O vacancy near the interface of amorphous Al2O3 on monolayer WSe2, a-Al2O3 side, 3.8 Å from interface 2, site with 3 Al nearest neighbors | HSE06+D3(BJ) (remark: one site in one model) | net spin moment, q = 0 0.00 Bohr magnetons | R_min(Al-Al) across the vacancy (charge 0) 2.98 Å
α-Al2O3, Al-site La adjacent to Al-site Y (La(Al)–Y(Al)), charge +1, spin 1/2, about C1 symmetry, nucleus: Al with 6 O at 1.84 to 1.97 Å, 1.87 Å from the atom with the most spin | HSE06 hybrid DFT | e²qQ/h of ²⁷Al 2.21 MHz | ηQ 0.36 | integrated spin magnetization in the atom's Voronoi volume -0.005 electrons | l = 0 projected spin population in the atom's PAW sphere -0.001 electrons | local p-channel spin population (PAW-sphere projection) -0.003 electrons | d contribution to the site's PAW-sphere spin magnetisation -0.001 electrons
gaseous CCl2I2, name: dichlorodiiodomethane | binary-encounter-Bethe (BEB) theory on G0W0 levels//ωB97X-D3(BJ) (remark: not checked against measurements) | total electron-impact ionization cross section Q_ion(10 eV) 0.0844 Å² | total electron-impact ionization cross section Q_ion(12 eV) 1.52 Å² | total electron-impact ionization cross section Q_ion(15 eV) 4.66 Å² | total electron-impact ionization cross section Q_ion(20 eV) 9.46 Å² | total electron-impact ionization cross section Q_ion(30 eV) 15.3 Å² | total electron-impact ionization cross section Q_ion(50 eV) 19.2 Å²
amorphous Ga-Zn oxide (Ga:Zn = 1:5), Zn atom (bonded to 4 O at 1.94 to 1.97 Å), defect-free, quenched sample 7 | LAK on r²SCAN geometries (remark: such values missed their lab check; a learned potential made the glass) | ⁶⁷Zn quadrupolar coupling constant C_Q -9.6 MHz
β-Si3N4 [P63/m], Si-site Mg adjacent to Si-site Ti (Mg(Si)–Ti(Si)), spin state with total moment 0 μB for defect charge 0 and 1 μB for defect charge -1, metastable form of the defect at charge -1 | HISS (remark: this method missed its lab check) | (0/1−) acceptor level above the valence band 1.42 eV | (0/1−) acceptor level below the conduction band 5.20 eV
diamond-cubic Ge [Fd-3m], Cr on Ge's site, at the measured lattice, charge -1, spin 3/2, about C3v symmetry, nucleus: Ge with 4 Ge at 2.45 to 2.46 Å, 6.17 Å from the atom with the most spin, mean of 6 alike | r²SCAN on HSE06 geometries (remark: may be spin-contaminated; sensitive to the k-mesh; the isotropic part lacks core polarization) | isotropic ⁷³Ge hyperfine constant 1.16 MHz | ⁷³Ge dipolar hyperfine constant T (A∥ = a_iso + 2T) 0.31 MHz
Au [Fm-3m], Os migration by the vacancy mechanism, on Au's site, paired with a vacancy of Au | r2SCAN meta-GGA (remark: this method missed its lab check on differences between solutes) | Q with thermal equilibrium vacancies 1.74 eV | Q at fixed vacancy concentration 1.31 eV
wurtzite ZnO with Na on 25% of the cation sites and Al on 25% of the cation sites, stress-free, one quasi-random Zn24Na12Al12O48 cell | HSE06 on r²SCAN+rVV10 geometries (remark: this method missed its lab check) | computed electronic band gap (counting any defect levels) 2.20 eV
wurtzite AlN, Al-site Ge adjacent to Al-site Zn (Ge(Al)–Zn(Al)), charge -1, spin 1/2, about C1 symmetry, nucleus: Zn with 4 N at 2.01 to 2.06 Å, part of the defect, 3.24 Å from the atom with the most spin | HSE06 hybrid DFT (remark: this charge is never the stable one) | zinc-67 nuclear quadrupole coupling constant (NQCC) 4.51 MHz | ηQ 0.66 | integrated spin magnetization in the atom's Voronoi volume 0.000 electrons
amorphous In-Ga-Zn-O (In:Ga:Zn = 3:2:1), O atom (bonded to 4 In; 3.08 Å from the defect) at an O vacancy (charge 0; the missing O was bonded to 3 In and 1 Ga; nearest metals In at 1.9 Å, In at 2.1 Å, In at 2.4 Å, Ga at 2.4 Å and Ga at 3.7 Å) | r2SCAN meta-GGA (remark: such values missed their lab check; a learned potential made the glass; it may ionize in a larger cell) | ¹⁷O QCC (C_Q) -1.76 MHz | asymmetry parameter η of the electric field gradient tensor 0.37
nitrogen dangling bond with two Al neighbours and one Ga neighbour plus an added F atom, near the interface of Si3N4 grown on the polar faces of Al0.25Ga0.75N, 1.0 Å into the Al0.25Ga0.75N from its (000-1) nitrogen-face interface with Si3N4 (interface 2) | TASK (remark: one site in one model; a lower structure may be missing; the passivant doesn't stay bonded at the defect; the defect moves or rebonds away from this site; a nearby site is lower; a lower state of another sort isn't counted; its depth differs with its charge; the same calculation in HSE06 missed its lab check) | ε(0/-1) − E_VBM, Al0.25Ga0.75N 0.52 eV
rhombohedral LaAlO3 [R-3c], O-site N adjacent to Al-site Si (N(O)–Si(Al)), charge 0, atom: N with 1 Si at 1.79 Å, 1 Al at 1.95 Å and 4 La at 2.52 to 2.77 Å, part of the defect | r²SCAN ΔSCF (remark: such values missed their lab check) | N 1s BE shift referenced to the nitrogen-on-oxygen defect with charge -1 0.55 eV | N 1s BE shift due to initial-state effects, relative to the N-on-O defect at q = -1 0.49 eV | final-state component of the N 1s CLS (vs. N_O with q = -1) 0.06 eV
YAl3N4 [Cm], Ce on Al's site, an ordered alloy, on the 2a site with 4 N neighbours at a mean 1.96 Å | HSE06 hybrid DFT | shortest Ce–N bond length, q = +1 2.17 Å | off-centre displacement of the Ce atom at charge +1 0.03 Å | shortest Ce–N bond length, q = 0 2.29 Å | off-centre displacement of the Ce atom at charge 0 0.04 Å | shortest Ce–N bond length, q = -3 2.29 Å | off-centre displacement of the Ce atom at charge -3 0.18 Å
nickel silicide (NiSi) [Pnma], free-standing (100) slab, 1.28 nm thick,, 20 atomic planes, both surfaces ending in Si 0.87 Å above the adjacent Ni plane as cut, ordered H overlayer adsorbed on the upper surface at a coverage of 5.4 atoms nm⁻² | r2SCAN meta-GGA (remark: not checked against measurements) | [E(slab + n H) − E(slab) − (n/2) E(H2)]/n without ZPE -0.56 eV
SiHCl2 adsorbate on the Si termination of CoSi2(111) with an existing PF3 adlayer (1.8 PF3 nm⁻²), surface cell area 1.12 nm² | r²SCAN+rVV10//rev-vdW-DF2 (remark: the same calculation in rev-vdW-DF2 missed its lab check on clean surfaces) | formation energy (gas-phase references: HCl, SiH4, H2) -2.82 eV | adsorption energy difference from the bare surface (positive if weaker) -0.02 eV
bare bixbyite Sc2O3(111), ligand transfer O* + SOCl2 → O-SOCl* + Cl*, which hands Cl to a top Sc atom (originally bonded to 5 O), 1.67 nm² cell | r²SCAN+rVV10 (remark: not checked against measurements) | E_ads of the reactant prior to reaction (more negative = stronger binding) -1.03 eV
hexagonal GaN, Ga-site Mn adjacent to interstitial Be (Mn(Ga)–Be(i)), charge +2, spin 2, about Cs symmetry, nucleus: Ga with 4 N at 1.94 to 1.98 Å, 3.22 Å from the atom with the most spin | HSE06 hybrid DFT (remark: the isotropic part lacks core polarization) | gallium-69 contact hyperfine constant 17.4 MHz | Ga-69 dipolar hyperfine constant A_dip (A∥ = A_iso + 2A_dip) 0.83 MHz
amorphous Ga-Zn-O with Ga:Zn = 5:1, O atom (bonded to 3 Ga at 1.82 to 1.92 Å) (the lower in coupling of 2 such), undefected host, quenched structure no. 4 | LAK on r²SCAN geometries (remark: such values missed their lab check; a learned potential made the glass) | ¹⁷O QCC (C_Q) 4.89 MHz
rhombohedral YOF, Y-site Au (Au(Y)), optimal growth conditions for doping, Au at 0 eV and Y at -8.27 eV on a chemical-potential scale where the pure elements are 0 | r²SCAN with HSE06 band edges (remark: an unsure finite-size correction; not checked against measurements) | ΔEf(q = -4) with the Fermi energy at the VBM 19.54 eV
O3 adsorbed on Ir(111) precovered with 7.8 Cl per nm², 1.03 nm² cell | r²SCAN+rVV10//rev-vdW-DF2 (remark: the same calculation in rev-vdW-DF2 missed its lab check on clean surfaces; an adsorbed state may be short-lived; only a state on top of the layer, and a chemisorbed one may have been missed; it may split as it lands; the search may have missed a lower arrangement of the layer) | energy of adsorption (negative = exothermic) -0.27 eV
amorphous ZrO2 on amorphous Al2O3, Zr atom (bonded to 6 O at 2.04 to 2.24 Å; 3.6 Å from the defect's centre; 3.6 Å into the amorphous ZrO2 from the interface) at an O vacancy (charge 0; 4.2 Å into the amorphous ZrO2 from the interface) in a stack | HSE06 ΔSCF (remark: atoms' shifts narrowly missed their lab check; one small model of the interface; includes a wider rearrangement of the stack) | EB(Zr 3d, with defect) − EB(Zr 3d, same atom without defect) -0.67 eV
the gas-phase abstraction Zn(CH3)2 + O → Zn(CH2)(CH3) + OH | ωB97X-D3(BJ) | C–H bond distance (reacting bond, first reactant) 1.10 Å | BO_Mayer(C–H) of the reacting bond in reactant 1 0.96 | Hirshfeld stockholder charge of the first reactant's zinc atom 0.48 e | partial charge on the reacting carbon atom of the first reactant (Hirshfeld) -0.32 e
nickel silicide (Ni2Si) [Pnma], migration of the P interstitial, in its equilibrium configuration P kicks out a host Si atom and occupies its site | RPBE on rescaled r²SCAN geometries (remark: not checked against measurements; the lowest interstitial has a host atom off its site, which may take a high barrier to reach; in the undisturbed crystal it would dissolve less, bind to vacancies more strongly and perhaps move faster; the small cell strains the saddle, raising its energy; reaching this path from the most stable site may cost more) | migration energy for three-dimensional diffusion excluding zero-point energy 0.73 eV | 3D diffusion barrier with r2SCAN zero-point correction 0.71 eV
the reaction SiF3* → SiF2* + F* on Si-terminated ZrSi2(021) (axes c < a < b) | optB88-vdW//rev-vdW-DF2 (remark: not checked against measurements) | reaction energy relative to isolated adsorbed species, without coadsorbate interactions 0.12 eV
amorphous SiO2 with surface densities of 2.1 OSi(CH3)3 per nm² and 2.1 OH per nm², one impact of a neutral 50 eV Ar atom, along the surface normal, aiming point 0.1 Å from the uppermost Si atom, trajectory missing H 1.8 Å above the top by 1.55 Å and H 1.9 Å above the top by 1.67 Å, 0 K slab, at the instant of maximum force on the projectile | r²SCAN molecular dynamics (remark: the total energy wasn't well conserved; one trajectory, not a mean; a learned potential made the glass) | projectile's kinetic energy 9.38 eV
decomposition of SiCl2F* into SiCl2* and F* over Si/Ti-terminated TiSi2(131) in the C54 phase (lattice constants ordered a < b < c) | r²SCAN+rVV10//rev-vdW-DF2 (remark: not checked against measurements) | reaction energy relative to isolated adsorbed species, without coadsorbate interactions -0.93 eV
h-BN [P63/mmc], B-site Al adjacent to N-site O (Al(B)–O(N)), at the measured lattice, charge 0, spin 1/2, about Cs symmetry, nucleus: N with 3 B at 1.45 to 1.51 Å and 1 Al at 2.26 Å, 1.51 Å from the atom with the most spin | HSE06 hybrid DFT | smallest-magnitude principal value of the ¹⁴N hyperfine tensor 26.1 MHz | ¹⁴N HFC principal value Aii (second largest in magnitude) 26.6 MHz | principal ¹⁴N hyperfine coupling constant of largest magnitude 39.7 MHz | core-polarization contribution to the ¹⁴N isotropic hyperfine coupling constant -3.61 MHz
single Mn adatom at an A step (with a square microfacet) of Zn(0001) | transition-state theory on PBEsol with r²SCAN+rVV10's prefactor (remark: the same calculation in r2SCAN+rVV10 missed its lab check on barriers; the adatom is metastable, as it's lower once it enters or rearranges the surface; the prefactor is assumed, and may be tenfold off; only a scale, as the barrier is under 3 kT) | push-out rate per path for descending the step at 400 °C 1.6e+11 s⁻¹
a Ga vacancy near the interface of amorphous HfO2 on amorphous InGaZnO4, 1.0 Å into the amorphous InGaZnO4 from interface 1 | HISS (remark: one site in one model; shallow levels aren't counted; the defect moves or rebonds away from this site; includes a wider rearrangement of the stack; a broken-symmetry spin state) | stable charge state at the a-InGaZnO4 VBM 4 e | equilibrium charge state at EF = EC in a-InGaZnO4 -3 e
amorphous In-Ga-Zn oxide (In:Ga:Zn = 1:2:1), O atom (bonded to 1 In and 2 Ga; 3.73 Å from the defect) at an O vacancy (charge +2; the missing O was bonded to 1 In and 2 Ga; nearest metals Ga at 2.1 Å, Ga at 2.3 Å, In at 3.2 Å, In at 3.4 Å and Ga at 3.5 Å) | r2SCAN meta-GGA (remark: such values missed their lab check; a learned potential made the glass; the structure isn't a minimum in HSE06; includes a lasting rearrangement of the glass) | ¹⁷O QCC (C_Q) 4.69 MHz | asymmetry parameter η of the electric field gradient tensor 0.72
the reaction CH3OH* → CH2OH* + H* on Rh(111) precovered with 2.5 Me-amd per nm², 1.57 nm² cell, Me-amd: N,N'-dimethylacetamidinate | optB88-vdW//rev-vdW-DF2 (remark: the same calculation in rev-vdW-DF2 missed its lab check on clean surfaces' barriers; any barrier to entering the layer is left out) | transition-state level on the energy profile, with the gas-phase reactant as zero 0.09 eV
BCl3/GaAs(110)-(OH,H) with one OH on every top Ga and one H on every top As, coverage 0.74 per nm², reacted: split into BOHCl2 (with OH from the surface, unbound) and Cl (on Ga), 1 B-Cl bond opened | RPBE-D3//r²SCAN+rVV10 (remark: not checked against measurements; the surface is metastable, as it has a lower form; other products may be lower) | reactive chemisorption energy, gas-phase reference (negative = exothermic) -2.13 eV